Sc2SrS4 (space group Pnma) was studied in r2SCAN, where its bulk modulus K equals 75 GPa. Within r2SCAN+rVV10, TiZrAs (space group I4/mmm) is found to have a bulk modulus K of 148 GPa. RuSi2 (space group C2/m) was studied in r2SCAN, where its bulk modulus K equals 193 GPa. Within r2SCAN+rVV10, GaZrHf2N (space group Cmcm) is found to have a bulk modulus K of 169 GPa. VTa4Si3 (space group I4/mcm) was studied in r2SCAN, where its bulk modulus K equals 225 GPa. Ta2Sr2O7 (space group Cmcm) was studied in r2SCAN+rVV10, where its bulk modulus K equals 141 GPa. Within r2SCAN, Hf6InN4 (space group Cmcm) is found to have a bulk modulus K of 198 GPa. Within PBEsol, MnCuCl3 (space group R-3) is found to have a bulk modulus K of 16 GPa. When CaCrO4 (I41/amd) is measured, the bulk modulus is 103.7 GPa. CaCrO4 (space group I41/amd) was studied in r2SCAN, where its bulk modulus K equals 80 GPa. Within r2SCAN, Zr2TcIn (space group Fm-3m) is found to have a bulk modulus K of 142 GPa. Sc10C3Bi4 (space group I4/mmm) was studied in r2SCAN, where its bulk modulus K equals 87 GPa. Within r2SCAN, Co2GaGe2 (space group P-3m1) is found to have a bulk modulus K of 154 GPa. BaSm4Si3O12Se (space group P63) was studied in r2SCAN, where its bulk modulus K equals 109 GPa. Within r2SCAN+rVV10, SnGaPt (space group F-43m) is found to have a bulk modulus K of 124 GPa. Within r2SCAN+rVV10, CdAlAsSe (space group R3m) is found to have a bulk modulus K of 65 GPa. Within r2SCAN, Li3Ni4Ga2 (space group P-3m1) is found to have a bulk modulus K of 107 GPa. Al15FeCu8O32 (space group C2/m) was studied in r2SCAN+U, where its bulk modulus K equals 203 GPa. La3B2N5 (space group P21/c) was studied in r2SCAN, where its bulk modulus K equals 131 GPa. FeCaO2 (space group P-42_1m) was studied in r2SCAN+U, where its bulk modulus K equals 113 GPa. Sn5Y3 (space group Fdd2) was studied in r2SCAN, where its bulk modulus K equals 63 GPa. GeSb2Se4 (space group R-3m) was studied in r2SCAN+rVV10, where its bulk modulus K equals 40 GPa. Within r2SCAN+rVV10, MoSi2-type ZnTi2 is found to have a bulk modulus K of 125 GPa. Er4Zr3O12 (space group P-1) was studied in r2SCAN, where its bulk modulus K equals 177 GPa. MnMo17N36 (space group Cm) was studied in r2SCAN, where its bulk modulus K equals 342 GPa.